First-principles data

rhombohedral MoLa6O12 (R-3, rhombohedral) was studied in AMSET without the carriers' screening of phonons (r2SCAN's bands fitted to HSE06's, with spin-orbit coupling), where its polar optical phonon (POP) fraction of intrinsic electron scattering at 900 K equals 57 %, its thermoelectric power factor (PF) anisotropy ratio, best/worst axis, with electron doping optimised for the best axis (AMSET, T = 900 K) equals 1.3, its (S²σ)_max along the best-performing axis (n-type, T = 900 K, AMSET) equals 0.3 μW/(cm K²), its electron conductivity σn at 900 K (10¹⁹ electrons/cm³, AMSET) equals 0.00 S/cm and its μe (n = 10¹⁹ cm⁻³, 900 K, AMSET) equals 0.0 cm²/(V s). Within AMSET without the carriers' screening of phonons (r2SCAN's bands fitted to HSE06's, with spin-orbit coupling), La2MoO6 (I41/acd) is found to have a polar optical phonon (POP) fraction of intrinsic electron scattering at 900 K of 94 %, a thermoelectric power factor (PF) anisotropy ratio, best/worst axis, with electron doping optimised for the best axis (AMSET, T = 900 K) of 14.8, a (S²σ)_max along the best-performing axis (n-type, T = 900 K, AMSET) of 1.4 μW/(cm K²), an electron conductivity σn at 900 K (10¹⁹ electrons/cm³, AMSET) of 0.00 S/cm and a μe (n = 10¹⁹ cm⁻³, 900 K, AMSET) of 0.0 cm²/(V s). Within AMSET without the carriers' screening of phonons (r2SCAN's bands fitted to HSE06's, with spin-orbit coupling), orthorhombic PdSeS (P212121, orthorhombic) (temperature: 900, bands: hse06, carriers: electrons, doping: 19) is found to have a polar optical phonon (POP) fraction of intrinsic electron scattering at 900 K of 70 %, a polar optical phonon scattering rate of electrons in the pure crystal at 900 K of 22.3 per ps, an electron conductivity σn at 900 K (10¹⁹ electrons/cm³, AMSET) of 91 S/cm and a thermoelectric power from AMSET for 10¹⁹ electrons/cm³ at 900 K of -458 μV/K. Within AMSET without the carriers' screening of phonons (r2SCAN's bands fitted to HSE06's, with spin-orbit coupling), rhombohedral Bi2SnMg4Ca (R-3m, rhombohedral) (temperature: 900, bands: hse06, carriers: electrons, doping: 19) is found to have a polar optical phonon (POP) fraction of intrinsic electron scattering at 900 K of 85 %, a polar optical phonon scattering rate of electrons in the pure crystal at 900 K of 93.9 per ps, an electron conductivity σn at 900 K (10¹⁹ electrons/cm³, AMSET) of 125 S/cm and a thermoelectric power from AMSET for 10¹⁹ electrons/cm³ at 900 K of -277 μV/K. cubic ordered Mg0.75Zn0.25O (Pm-3m, cubic) was studied in AMSET without the carriers' screening of phonons (r2SCAN's bands fitted to HSE06's, with spin-orbit coupling), where its polar optical phonon (POP) fraction of intrinsic electron scattering at 900 K equals 99 %, its thermoelectric power factor (PF) anisotropy ratio, best/worst axis, with electron doping optimised for the best axis (AMSET, T = 900 K) equals 1.0, its (S²σ)_max along the best-performing axis (n-type, T = 900 K, AMSET) equals 2.2 μW/(cm K²), its electron conductivity σn at 900 K (10¹⁹ electrons/cm³, AMSET) equals 21 S/cm and its μe (n = 10¹⁹ cm⁻³, 900 K, AMSET) equals 13 cm²/(V s). Within AMSET without the carriers' screening of phonons (r2SCAN's bands fitted to HSE06's, with spin-orbit coupling), tetragonal ZnLa2BaS5 (I4/mcm, tetragonal) is found to have a polar optical phonon (POP) fraction of intrinsic electron scattering at 900 K of 99 %, a thermoelectric power factor (PF) anisotropy ratio, best/worst axis, with electron doping optimised for the best axis (AMSET, T = 900 K) of 28.2, a (S²σ)_max along the best-performing axis (n-type, T = 900 K, AMSET) of 3.9 μW/(cm K²), an electron conductivity σn at 900 K (10¹⁹ electrons/cm³, AMSET) of 8 S/cm and a μe (n = 10¹⁹ cm⁻³, 900 K, AMSET) of 5 cm²/(V s). Within AMSET without the carriers' screening of phonons (r2SCAN's bands fitted to HSE06's, with spin-orbit coupling), monoclinic Sn5AuAg2P6 (Cm, monoclinic) is found to have a polar optical phonon (POP) fraction of intrinsic electron scattering at 900 K of 92 %, a thermoelectric power factor (PF) anisotropy ratio, best/worst axis, with electron doping optimised for the best axis (AMSET, T = 900 K) of 1.2, a (S²σ)_max along the best-performing axis (n-type, T = 900 K, AMSET) of 40.5 μW/(cm K²), an electron conductivity σn at 900 K (10¹⁹ electrons/cm³, AMSET) of 126 S/cm and a μe (n = 10¹⁹ cm⁻³, 900 K, AMSET) of 78 cm²/(V s). Within AMSET without the carriers' screening of phonons (r2SCAN's bands fitted to HSE06's, with spin-orbit coupling), monoclinic Ni2Tl2O7 (C2, monoclinic) is found to have a polar optical phonon (POP) fraction of intrinsic electron scattering at 900 K of 92 %, a thermoelectric power factor (PF) anisotropy ratio, best/worst axis, with electron doping optimised for the best axis (AMSET, T = 900 K) of 2.1, a (S²σ)_max along the best-performing axis (n-type, T = 900 K, AMSET) of 6.7 μW/(cm K²), an electron conductivity σn at 900 K (10¹⁹ electrons/cm³, AMSET) of 2 S/cm and a μe (n = 10¹⁹ cm⁻³, 900 K, AMSET) of 1 cm²/(V s). Within AMSET without the carriers' screening of phonons (r2SCAN's bands fitted to HSE06's, with spin-orbit coupling), orthorhombic Sn3RbSb3 (Pnma, orthorhombic) (temperature: 900, bands: hse06, carriers: electrons, doping: 19) is found to have a polar optical phonon (POP) fraction of intrinsic electron scattering at 900 K of 79 %, a polar optical phonon scattering rate of electrons in the pure crystal at 900 K of 102.2 per ps and a thermoelectric power from AMSET for 10¹⁹ electrons/cm³ at 900 K of -453 μV/K. Within AMSET without the carriers' screening of phonons (r2SCAN's bands fitted to HSE06's, with spin-orbit coupling), tetragonal WYBaRbO6 (P42/mmc, tetragonal) is found to have a polar optical phonon (POP) fraction of intrinsic electron scattering at 900 K of 100 %, a thermoelectric power factor (PF) anisotropy ratio, best/worst axis, with electron doping optimised for the best axis (AMSET, T = 900 K) of 1.1, a (S²σ)_max along the best-performing axis (n-type, T = 900 K, AMSET) of 8.8 μW/(cm K²), an electron conductivity σn at 900 K (10¹⁹ electrons/cm³, AMSET) of 4 S/cm and a μe (n = 10¹⁹ cm⁻³, 900 K, AMSET) of 3 cm²/(V s). rhombohedral Cu3AgO2 (R-3m, rhombohedral) (temperature: 900, bands: hse06, carriers: electrons, doping: 19) was studied in AMSET without the carriers' screening of phonons (r2SCAN's bands fitted to HSE06's, with spin-orbit coupling), where its polar optical phonon (POP) fraction of intrinsic electron scattering at 900 K equals 81 %, its polar optical phonon scattering rate of electrons in the pure crystal at 900 K equals 156.5 per ps and its thermoelectric power from AMSET for 10¹⁹ electrons/cm³ at 900 K equals -480 μV/K. Cs4HgGa12Sb6P4 (I-42m) was studied in AMSET without the carriers' screening of phonons (r2SCAN's bands fitted to HSE06's, with spin-orbit coupling), where its polar optical phonon (POP) fraction of intrinsic electron scattering at 900 K equals 89 %, its thermoelectric power factor (PF) anisotropy ratio, best/worst axis, with electron doping optimised for the best axis (AMSET, T = 900 K) equals 1.2, its (S²σ)_max along the best-performing axis (n-type, T = 900 K, AMSET) equals 44.4 μW/(cm K²), its electron conductivity σn at 900 K (10¹⁹ electrons/cm³, AMSET) equals 71 S/cm and its μe (n = 10¹⁹ cm⁻³, 900 K, AMSET) equals 44 cm²/(V s).